First-principles data

- Si-doped orthorhombic Pbcn Hf0.5Zr0.5O2 with 18.8% of cation sites doped, stress-free, one quasi-random Hf13Zr13Si6O64 cell: r2SCAN+rVV10 average Bader charge per Si atom 3.31 e, average Bader charge per Hf atom 2.72 e, average Bader charge per Zr atom 2.69 e, average Bader charge per O atom -1.41 e
- fourth transition state in the aqueous cleavage of the Ge-O bond of GeCl3-OGeH3 (a cluster model of GeO2) by OH⁻, 3 further explicit waters, etchant at 1 mol/L, associative path; at this point: Ge-O breaks: ωB97M-V/SMD//B3LYP-D4 Ge(central)–O(leaving) Wiberg index 0.11, IAO charge on the central Ge atom 1.31 e, IAO charge on the leaving O -0.84 e
- amorphous In-Ga oxide (In:Ga = 2:1), In atom (neighbours O at 2.10, 2.12, 2.13 and 2.23 Å; H at 1.79 Å; nearest metal In at 3.27 Å; 1.79 Å from the defect) at an O vacancy holding one H (charge -1; as H on metal; the missing O was bonded to 2 In and 1 Ga; nearest metals In at 1.8 Å, In at 2.2 Å, Ga at 2.9 Å, Ga at 3.2 Å and Ga at 3.2 Å): r2SCAN (remark: such values missed their lab check, which had only other elements; a learned potential made the glass; it may ionize in a larger cell; metals trap two of the electrons, and in HSE06 such forms are almost never as stable as charge +1) C_Q(¹¹⁵In) -200 MHz, η (EFG) 0.59
- organosilicate glass (SiCOH) with CH2 as a quarter of its bridges (modelled as Si32C16O48H32), one N2 molecule, at one cell's bottleneck, in a ring of 9 Si, 3 C and 6 O atoms, centred 0.67 Å from the nearest atom of the undisturbed glass, closest contact N to H 2.25 Å: r2SCAN+rVV10 (remark: not checked against measurements; the glass is a bond-switching model) gas permeation barrier, taken as the maximum insertion energy along the easiest path through the glass with respect to the free gas 1.06 eV, energy barrier for diffusion along the easiest path through the glass (highest point minus lowest-energy site) 1.33 eV, zero-point contribution to the permeation barrier 0.05 eV
- amorphous gallium zinc oxide with an atomic Ga:Zn ratio of 5:1, Zn atom (bonded to 4 O; to 5 O without the defect; 2.69 Å from the defect) at an O vacancy (charge +2; the missing O was bonded to 2 Ga and 2 Zn; nearest metals Ga at 2.2 Å, Ga at 2.4 Å, Zn at 2.5 Å, Zn at 2.7 Å and Ga at 3.0 Å): LAK on r2SCAN geometries (remark: such values missed their lab check; a learned potential made the glass; includes a lasting rearrangement of the glass) ⁶⁷Zn quadrupolar coupling constant C_Q 41.3 MHz
- interstitial H in amorphous In-Zn oxide (In:Zn = 5:1), charge -1, with H bonded to In at 1.87 Å, In at 2.02 Å, In at 2.16 Å, and 2.28 Å from the nearest O: r2SCAN (remark: a learned potential made the glass; this method's wavenumbers just missed their lab check) frequency of the highest harmonic H mode 1434 cm^-1, Bader net charge on hydrogen -0.44 e
- the gas-phase dissociative electron attachment e⁻ + YCl3(NCMe) → YCl3⁻ + MeCN, NCMe: acetonitrile: PBE0-D3(BJ)//ωB97X-D3(BJ) (remark: not checked against measurements) 0 K thermochemical threshold energy -0.21 eV
- gaseous SnH3(SiMe3), name: trihydrido(trimethylsilyl)tin: PBE0-D3(BJ)//ωB97X-D3(BJ) (remark: not checked against measurements; the ion is at best metastable) AEA -0.33 eV, negative-ion vertical detachment energy 0.87 eV
- O on N's site in a stack of monoclinic HfO2(010) between TiN(001) electrodes with 3.7 more O per nm², in the electrode's outer plane at interface 1, at a site bonded to 5 Ti, 9.4×10¹³ per cm²: LAK (remark: one site in one model; not checked against measurements) defect formation energy, EF set by the metal electrode, μ from the total energies of the O2 and N2 molecules -2.40 eV
- Ga-doped, O-deficient tetragonal ZrO2 (P42/nmc) with Ga on 6.25% of cation sites and compensating vacancies on 1.56% of O sites, clamped to the polar phase's (001) plane at 0% biaxial strain, in its own lowest orientation, one quasi-random Zr30Ga2O63 cell: r2SCAN+rVV10 calculated density 5.989 g/cc, effective polar optical phonon frequency 219 cm^-1
- surface step MoCl4* + SiH3* → MoCl3* + SiH3Cl* on the silicon-terminated (110) face of Mo3Si: RPBE//rev-vdW-DF2 (remark: this method puts whole depositions too far uphill) energy change of the surface reaction, each species adsorbed on its own -0.66 eV
- F-terminated m-HfO2(-111) (18.3 F nm⁻²), S atom (bonded to H and C, and to Hf of the surface) of intact adsorbed EtSH, coverage 0.76 per nm²: r2SCAN ΔSCF on r2SCAN+rVV10 geometries (remark: not checked against measurements; the surface is metastable, as it has a lower form; a bond of the surface opens) S 2p3/2 BE shift from S bonded to H and C in ethyl mercaptan vapor 0.64 eV, initial-state part of the S 2p3/2 shift (relative to S bonded to H and C in gaseous EtSH) 2.12 eV, final-state (screening) part of the S 2p3/2 shift (relative to S bonded to H and C in gaseous EtSH) -1.48 eV
- chlorine at a Σ13 (431)[-111] symmetrical tilt grain boundary in body-centered cubic molybdenum, interstitial, 3.95 solute atoms per nm²: r2SCAN + Landauer transport (remark: this method missed its lab check on pure metals' clean boundaries; may not be converged) ΔγGB (specific resistance change from the clean GB) 0.299 fΩ m², areal resistance 1.11 fΩ m², average reflection probability R 56.8 %, specific Landauer conductance (per unit area) 0.5116 ×10¹⁵ S/m²
- α-AlF3(11-20), reaction Al(acac)* + 2 F* → Al vacancy + AlF2(acac)(g) at a top Al atom (originally bonded to 5 F), 1.39 nm² cell: HSE06-D3(BJ)//r2SCAN+rVV10 (remark: not checked against measurements) energy change on desorption of the etch product 4.23 eV
- baddeleyite (ZrO2), N replacing O, charge 0, spin 1/2, on the O site with 3 Zr at a mean 2.09 Å, about C1 symmetry, nucleus: Zr with 6 O at 2.05 to 2.27 Å and 1 N at 2.12 Å, 2.12 Å from the atom with the most spin: DD-PBE0 on HSE06 geometries (remark: this charge is never the stable one; the isotropic part lacks core polarization) anisotropic component (A∥ − A_iso)/2 of the ⁹¹Zr hyperfine tensor -0.89 MHz
- the gas-phase silylation NbCl5 + SiH4 → Nb(SiH3)Cl4 + HCl: ωB97M-V//ωB97X-D3(BJ) κ_Eckart (highest TS, 100 °C) 1, κ_Eckart (highest TS, 200 °C) 1, κ_Eckart (highest TS, 300 °C) 1, κ_Eckart (highest TS, 400 °C) 1
- gas-phase dissociation Ru(EtCp)Et(CO)⁻ (rearranged) → RuEt(CO) + EtCp⁻: ωB97M-V//ωB97X-D3(BJ) (remark: not checked against measurements) dissociation energy D_0 3.12 eV
- monoclinic Al3YN4 [Cm, monoclinic], H replacing N, an ordered alloy, on the 2a site with 2 Al + 2 Y neighbours at a mean 1.99 Å: HSE06 dNN(H–Al) at q = +2 1.79 Å, H off-site displacement, q = +2 0.27 Å, dNN(H–Al) at q = +1 1.72 Å, H off-site displacement, q = +1 0.49 Å, dNN(H–Al) at q = 0 1.71 Å, H off-site displacement, q = 0 1.42 Å
- amorphous InGaZnO4 (cooled at 3 K/ps), interstitial H (charge 0; as H on metal; nearest metals Zn at 1.7 Å, Zn at 1.8 Å, Ga at 2.9 Å, Zn at 3.4 Å and Zn at 3.5 Å): LAK on r2SCAN geometries (remark: not checked against measurements; a learned potential made the glass; this form is never the stable one in HSE06) second-moment width √M2 of the full In, Ga and H ESR hyperfine envelope 17.4 mT, second-moment width √M2 of the full In, Ga and H ESR hyperfine envelope omitting the nucleus with the largest share of M2 12.8 mT, participation ratio (PR) of the spin density as a fraction of a roughly 170-atom cell 0.047
- aqueous cleavage of the Ti-N bond of Ti(OOH)(OH)2-NHTi(OH)3 (a cluster model of titanium nitride in peroxide) by OH⁻, 3 further explicit waters, etchant at 1 mol/L, hydrolysis: B3LYP-D4/C-PCM (remark: this method missed its lab check; the metal has fewer neighbors than in many solids, so may react far more easily than its film; the metal may hold too few waters; ωB97M-V's barriers on metals are below measured ones; forms with a further bridge, which can be much lower, were left out) Gibbs free energy at 25 °C of the upper point relative to the lower point (points taken from the ωB97M-V barrier) 20.8 kJ/mol
- amorphous indium zinc oxide with an atomic In:Zn ratio of 1:2, O vacancy (charge +1; the missing O was bonded to 2 In and 2 Zn; nearest metals In at 1.8 Å, Zn at 2.0 Å, In at 2.6 Å, Zn at 3.0 Å and Zn at 3.0 Å): HSE06 (remark: not checked against measurements; a learned potential made the glass) E(q) − [E(q+1) + E(q−1)]/2 (positive means charge state q is never stable) 1.11 eV
- gaseous HfF(NH2), name: amidofluorohafnium: CCSD(T)//ωB97X-D3(BJ) (remark: not checked against measurements) negative-ion vertical detachment energy 0.50 eV
- Si(001) 2×1 surface, H-terminated away from the reaction site, with one Ge atom in the nearest top-layer site of the same kind not bonded to the reaction site, reaction SiHCl3(g) → SiHCl2* + Cl* (dissociative adsorption) at the two atoms of one dimer (bare Si and bare Si), 2.36 nm² cell: transition-state theory on r2SCAN+rVV10 (remark: this method missed its lab check on barriers) log10 of the reaction rate per free site in s⁻¹ from the gas at 1 Torr and 400 °C 1.9, log10 of the reaction rate per free site in s⁻¹ from the gas at 1 Torr and 600 °C 1.8, log10 of the reaction rate per free site in s⁻¹ from the gas at 1 Torr and 800 °C 1.8, log10 of the reaction rate per free site in s⁻¹ from the gas at 1 Torr and 1000 °C 1.8, log10 of the rate coefficient in s⁻¹ for crossing the barrier out of the adsorbed state at 400 °C 10.5, log10 of the rate coefficient in s⁻¹ for crossing the barrier out of the adsorbed state at 600 °C 10.8
- ZnO, F–N complex (F_O–N_O), charge +1, spin 1/2, about Cs symmetry, nucleus: Zn with 1 N at 1.91 Å and 2 O at 1.92 Å, 1.91 Å from the atom with the most spin: HSE06 (remark: the isotropic part lacks core polarization) isotropic hyperfine coupling constant of ⁶⁷Zn -32.9 MHz, axial hyperfine parameter b(⁶⁷Zn) (where A∥ = a + 2b) -2.86 MHz